First-principles data

YRhNiB2C in I-4m2, (100) surface, 7.2 Å film by DFT (LDA) → work function Φ 4.5 eV
tetragonal NbMo$_4$Cr(101) surface in P4/mmm, tetragonal, film thickness 11.8 Å by r2SCAN+rVV10 → work function Φ 3.9 eV
tetragonal NpIr$_2$Si$_2$(100) surface in P4/nmm, tetragonal, film thickness 4.1 Å by PBEsol+SOC (remark: not the ground state; doubtful: the run may have ended in a false, metastable or unconverged electronic or spin state) → work function Φ 3.7 eV
AlB2-type chromium diboride(10-11) surface, film thickness 9.6 Å by TM → work function Φ 5.1 eV [lab value: CrB2 (P6/mmm): work function 3.36 eV]
monoclinic Sc$_5$SbSe$_5$(100) surface in C2/m, monoclinic, film thickness 17.3 Å by r2SCAN+SOC → work function Φ 3.7 eV
hexagonal La$_6$AlTe$_2$(10-10) surface in P-62m, hexagonal, film thickness 22.4 Å by MS-PBEl → work function Φ 2.8 eV
SrIrNiSb2 in P4/nmm, (100) surface, 13.6 Å film by HISS → work function Φ 4.2 eV
La3Y2Au3, (001) film, about 11 Å thick (on the ordered crystal's own axes), with Gd for the outermost Y by DFT (PBEsol) → work function Φ 2.8 eV